Computed values

InN (P63mc) with Ge on 2.78% of the In sites (8.9×10²⁰ cm⁻³), periodic array of neutral dopants, at the undoped r2SCAN lattice, no spin-orbit coupling; TASK on r2SCAN geometries (remark: not checked against measurements); free-electron count per dopant 1
cubic ZnS (F-43m) with I/(I+S) = 3.12% (8.0×10²⁰ cm⁻³), periodic array of neutral dopants, at the undoped r2SCAN lattice, no spin-orbit coupling; LAK on r2SCAN geometries (remark: not checked against measurements); free-electron count per dopant 1
InAs:Hf (F-43m, N_Hf = 5.6×10²⁰ cm⁻³, 3.12% of In sites), periodic array of neutral dopants, at the undoped r2SCAN+rVV10 lattice, no spin-orbit coupling; DFT (r2SCAN) (remark: not checked against measurements; one dopant per cell can't show mixed charge states; dopant states pin the Fermi level, so the carrier count is an estimate); free-electron count per dopant 0.61
In2O3 (Ia-3) with Zr on 1.56% of the In sites (4.8×10²⁰ cm⁻³), periodic array of neutral dopants, site beside 6 O, at the undoped r2SCAN lattice, site symmetry 2, no spin-orbit coupling; DFT (r2SCAN) (remark: not checked against measurements; another form is close in energy, and other methods may prefer it); free-electron count per dopant 1